DFT (r2SCAN) predicts that ordered Mg$_{0.625}$Hg$_{0.375}$ (P6$_{3}$/mcm) has a 5d orbital population per Hg atom (occupied states) of 9.9 and a DOS-weighted average of E − E$_{F}$ over occupied Hg 5d states of -8.09 eV. r²SCAN+U predicts that Cr3 F1 O12 Sr5 (P6$_{3}$) has a 3d orbital population per Cr atom (occupied states) of 3.9, a centre of gravity of the occupied Cr 3d states with respect to the top of the valence band of -5.03 eV, a 2p orbital population per O atom (occupied states) of 5.0, a centre of gravity of the occupied O 2p states with respect to the top of the valence band of -4.00 eV, a 2p orbital population per F atom (occupied states) of 5.8 and a centre of gravity of the occupied F 2p states with respect to the top of the valence band of -4.71 eV. DFT (r2SCAN) gives Ag2 Ce1 O2 Se2 U1 (P4mm) a 4d orbital population per Ag atom (occupied states) of 9.8, a DOS-weighted average of E − E$_{F}$ over occupied Ag 4d states of -5.80 eV, a 5d orbital population per Ce atom (occupied states) of 1.3, a DOS-weighted average of E − E$_{F}$ over occupied Ce 5d states of -5.61 eV, a 4f orbital population per Ce atom (occupied states) of 1.2 and a DOS-weighted average of E − E$_{F}$ over occupied Ce 4f states of -0.99 eV. DFT (r2SCAN) predicts that Ba1 Ge1 I6 O18 (R3) has a 5p orbital population per Ba atom (occupied states) of 6.0, a centre of gravity of the occupied Ba 5p states with respect to the top of the valence band of -10.43 eV, a 4s orbital population per Ge atom (occupied states) of 0.6, a centre of gravity of the occupied Ge 4s states with respect to the top of the valence band of -8.47 eV, a 4p orbital population per Ge atom (occupied states) of 1.0 and a centre of gravity of the occupied Ge 4p states with respect to the top of the valence band of -5.43 eV. DFT (r2SCAN) gives Au1 Sn1 Sr1 Zn2 (Imm2) a 5p orbital population per Sn atom (occupied states) of 3.7 and a DOS-weighted average of E − E$_{F}$ over occupied Sn 5p states of -2.89 eV. DFT (r2SCAN) predicts that PdAgGa4 (Fddd) has a 4p orbital population per Ga atom (occupied states) of 2.0 and a DOS-weighted average of E − E$_{F}$ over occupied Ga 4p states of -3.77 eV. DFT (r2SCAN) gives Ba5 Ho8 O21 Zn4 (I4/m) a 5p orbital population per Ba atom (occupied states) of 5.9, a centre of gravity of the occupied Ba 5p states with respect to the top of the valence band of -11.10 eV, a 5d orbital population per Ho atom (occupied states) of 1.3, a centre of gravity of the occupied Ho 5d states with respect to the top of the valence band of -2.75 eV, a 3d orbital population per Zn atom (occupied states) of 9.9 and a centre of gravity of the occupied Zn 3d states with respect to the top of the valence band of -4.92 eV. DFT (r2SCAN) predicts that Au6 In1 Y1 (C2/m) has a 4d orbital population per Y atom (occupied states) of 2.3, a DOS-weighted average of E − E$_{F}$ over occupied Y 4d states of -3.31 eV, a 5d orbital population per Au atom (occupied states) of 9.7, a DOS-weighted average of E − E$_{F}$ over occupied Au 5d states of -4.63 eV, a 5s orbital population per In atom (occupied states) of 1.4 and a DOS-weighted average of E − E$_{F}$ over occupied In 5s states of -5.98 eV. DFT (r2SCAN) gives H1 K3 O11 S3 (P2$_{1}$/c) a 3p orbital population per K atom (occupied states) of 6.0, a centre of gravity of the occupied K 3p states with respect to the top of the valence band of -10.77 eV, a 1s orbital population per H atom (occupied states) of 0.4, a centre of gravity of the occupied H 1s states with respect to the top of the valence band of -8.46 eV, a 3p orbital population per S atom (occupied states) of 1.3 and a centre of gravity of the occupied S 3p states with respect to the top of the valence band of -6.11 eV. DFT (r2SCAN) predicts that Cu2 Ge2 Pr1 (I4/mmm) has a 4p orbital population per Ge atom (occupied states) of 3.2 and a DOS-weighted average of E − E$_{F}$ over occupied Ge 4p states of -3.30 eV. DFT (r2SCAN) predicts that C1 Ga1 Sc2 Ti1 (P4/mmm) has a 3d orbital population per Sc atom (occupied states) of 1.8, a DOS-weighted average of E − E$_{F}$ over occupied Sc 3d states of -2.25 eV, a 3d orbital population per Ti atom (occupied states) of 2.7, a DOS-weighted average of E − E$_{F}$ over occupied Ti 3d states of -1.94 eV, a 4s orbital population per Ga atom (occupied states) of 1.3 and a DOS-weighted average of E − E$_{F}$ over occupied Ga 4s states of -6.50 eV. r²SCAN+rVV10 gives Au1 Mn1 Te2 (P2$_{1}$/m) a 5p orbital population per Te atom (occupied states) of 4.5 and a DOS-weighted average of E − E$_{F}$ over occupied Te 5p states of -3.07 eV. DFT (r2SCAN) predicts that Ga2 Hf1 Mg1 O6 (R3) has a 4s orbital population per Ga atom (occupied states) of 0.5, a centre of gravity of the occupied Ga 4s states with respect to the top of the valence band of -5.35 eV, a 4p orbital population per Ga atom (occupied states) of 0.8, a centre of gravity of the occupied Ga 4p states with respect to the top of the valence band of -3.29 eV, a 5d orbital population per Hf atom (occupied states) of 1.6 and a centre of gravity of the occupied Hf 5d states with respect to the top of the valence band of -2.96 eV. DFT (r2SCAN) predicts that Bi2 Cl1 Dy1 O4 (P4/mmm) has a 2p orbital population per O atom (occupied states) of 5.0, a centre of gravity of the occupied O 2p states with respect to the top of the valence band of -2.27 eV, a 3p orbital population per Cl atom (occupied states) of 5.6 and a centre of gravity of the occupied Cl 3p states with respect to the top of the valence band of -1.98 eV. DFT (r2SCAN) predicts that Ca1 La2 Sn5 (Cmcm) has a 5d orbital population per La atom (occupied states) of 2.3, a DOS-weighted average of E − E$_{F}$ over occupied La 5d states of -2.48 eV, a 4f orbital population per La atom (occupied states) of 0.2, a DOS-weighted average of E − E$_{F}$ over occupied La 4f states of -1.44 eV, a 5s orbital population per Sn atom (occupied states) of 1.5 and a DOS-weighted average of E − E$_{F}$ over occupied Sn 5s states of -7.46 eV. DFT (r2SCAN) gives La5Si2As (I4/mcm) a 4s orbital population per As atom (occupied states) of 1.5, a DOS-weighted average of E − E$_{F}$ over occupied As 4s states of -10.74 eV, a 4p orbital population per As atom (occupied states) of 3.8 and a DOS-weighted average of E − E$_{F}$ over occupied As 4p states of -2.87 eV. DFT (r2SCAN) predicts that SrPtAl2Ge (I4mm) has a 4p orbital population per Ge atom (occupied states) of 3.4 and a DOS-weighted average of E − E$_{F}$ over occupied Ge 4p states of -2.77 eV. DFT (r2SCAN) predicts that Ir1 O6 Rb2 Sr2 (C2/m) has a 4p orbital population per Rb atom (occupied states) of 5.9, a centre of gravity of the occupied Rb 4p states with respect to the top of the valence band of -10.66 eV, a 5d orbital population per Ir atom (occupied states) of 6.1, a centre of gravity of the occupied Ir 5d states with respect to the top of the valence band of -4.71 eV, a 2p orbital population per O atom (occupied states) of 5.1 and a centre of gravity of the occupied O 2p states with respect to the top of the valence band of -2.25 eV. DFT (r2SCAN) gives B1 Fe2 Ta1 (Cmcm) a 5d orbital population per Ta atom (occupied states) of 4.0, a DOS-weighted average of E − E$_{F}$ over occupied Ta 5d states of -2.95 eV, a 3d orbital population per Fe atom (occupied states) of 6.7, a DOS-weighted average of E − E$_{F}$ over occupied Fe 3d states of -2.63 eV, a 2p orbital population per B atom (occupied states) of 2.8 and a DOS-weighted average of E − E$_{F}$ over occupied B 2p states of -4.27 eV. DFT (r2SCAN) gives Ca2Rh3IrGe4 (P-4m2) a 4p orbital population per Ge atom (occupied states) of 3.0 and a DOS-weighted average of E − E$_{F}$ over occupied Ge 4p states of -3.84 eV. DFT (r2SCAN) predicts that Ca1 Ge2 Ir1 (Cmcm) has a 5d orbital population per Ir atom (occupied states) of 8.2, a DOS-weighted average of E − E$_{F}$ over occupied Ir 5d states of -3.10 eV, a 4s orbital population per Ge atom (occupied states) of 1.5, a DOS-weighted average of E − E$_{F}$ over occupied Ge 4s states of -8.82 eV, a 4p orbital population per Ge atom (occupied states) of 3.0 and a DOS-weighted average of E − E$_{F}$ over occupied Ge 4p states of -3.46 eV. DFT (r2SCAN) predicts that Ag2 Ba6 P1 (P2$_{1}$/c) has a 5p orbital population per Ba atom (occupied states) of 6.0, a DOS-weighted average of E − E$_{F}$ over occupied Ba 5p states of -14.54 eV, a 4d orbital population per Ag atom (occupied states) of 9.9, a DOS-weighted average of E − E$_{F}$ over occupied Ag 4d states of -4.78 eV, a 3p orbital population per P atom (occupied states) of 5.1 and a DOS-weighted average of E − E$_{F}$ over occupied P 3p states of -2.10 eV. DFT (r2SCAN) predicts that Fe2 Gd1 Si2 (I4/mmm) has a 5d orbital population per Gd atom (occupied states) of 2.4, a DOS-weighted average of E − E$_{F}$ over occupied Gd 5d states of -2.89 eV, a 4f orbital population per Gd atom (occupied states) of 7.0, a DOS-weighted average of E − E$_{F}$ over occupied Gd 4f states of -4.81 eV, a 3d orbital population per Fe atom (occupied states) of 6.8 and a DOS-weighted average of E − E$_{F}$ over occupied Fe 3d states of -2.65 eV. DFT (r2SCAN) gives Al7 Ge4 Ir1 Y2 (P$\bar{4}$2$_{1}$m) a 4s orbital population per Ge atom (occupied states) of 1.3, a DOS-weighted average of E − E$_{F}$ over occupied Ge 4s states of -8.88 eV, a 4p orbital population per Ge atom (occupied states) of 3.1 and a DOS-weighted average of E − E$_{F}$ over occupied Ge 4p states of -3.17 eV. r²SCAN+rVV10 gives Ba1 Br6 In1 Rb1 (P$\bar{3}$1c) a 5p orbital population per In atom (occupied states) of 1.5, a 4p orbital population per Br atom (occupied states) of 5.6 and a centre of gravity of the occupied Br 4p states with respect to the top of the valence band of -0.98 eV. DFT (r2SCAN) gives Cd1 F4 Sr1 (I4$_{1}$/a) a 4d orbital population per Cd atom (occupied states) of 10, a centre of gravity of the occupied Cd 4d states with respect to the top of the valence band of -4.60 eV, a 2p orbital population per F atom (occupied states) of 5.8 and a centre of gravity of the occupied F 2p states with respect to the top of the valence band of -1.22 eV. DFT (r2SCAN) gives Al4 Ga3 Ta2 (C2/m) a 3p orbital population per Al atom (occupied states) of 2.1 and a DOS-weighted average of E − E$_{F}$ over occupied Al 3p states of -4.21 eV. DFT (r2SCAN) predicts that Sc2RuRh (Fm-3m) has a 3d orbital population per Sc atom (occupied states) of 1.8, a DOS-weighted average of E − E$_{F}$ over occupied Sc 3d states of -2.09 eV, a 4d orbital population per Ru atom (occupied states) of 7.6, a DOS-weighted average of E − E$_{F}$ over occupied Ru 4d states of -1.75 eV, a 4d orbital population per Rh atom (occupied states) of 8.4 and a DOS-weighted average of E − E$_{F}$ over occupied Rh 4d states of -2.56 eV. DFT (r2SCAN) gives Au4 Ba2 Ca1 Sn3 (P$\bar{4}$m2) a 5p orbital population per Sn atom (occupied states) of 3.4 and a DOS-weighted average of E − E$_{F}$ over occupied Sn 5p states of -2.55 eV. DFT (r2SCAN) predicts that AuInS2 (P63/mmc) has a 5d orbital population per Au atom (occupied states) of 9.6, a centre of gravity of the occupied Au 5d states with respect to the top of the valence band of -2.61 eV, a 5s orbital population per In atom (occupied states) of 0.9, a centre of gravity of the occupied In 5s states with respect to the top of the valence band of -6.12 eV, a 5p orbital population per In atom (occupied states) of 1.6 and a 3p orbital population per S atom (occupied states) of 4.7. DFT (r2SCAN) gives Ge2 K1 O6 Sc1 (C2/c) a 3p orbital population per K atom (occupied states) of 6.0, a centre of gravity of the occupied K 3p states with respect to the top of the valence band of -10.54 eV, a 3d orbital population per Sc atom (occupied states) of 1.2, a centre of gravity of the occupied Sc 3d states with respect to the top of the valence band of -2.37 eV, a 4s orbital population per Ge atom (occupied states) of 0.5 and a centre of gravity of the occupied Ge 4s states with respect to the top of the valence band of -6.98 eV. DFT (r2SCAN) gives Ba2 In6 Sn1 (P$\bar{3}$m1) a 5p orbital population per Ba atom (occupied states) of 5.9, a DOS-weighted average of E − E$_{F}$ over occupied Ba 5p states of -14.06 eV, a 5s orbital population per In atom (occupied states) of 1.3, a DOS-weighted average of E − E$_{F}$ over occupied In 5s states of -5.16 eV, a 5p orbital population per In atom (occupied states) of 2.2 and a DOS-weighted average of E − E$_{F}$ over occupied In 5p states of -2.74 eV.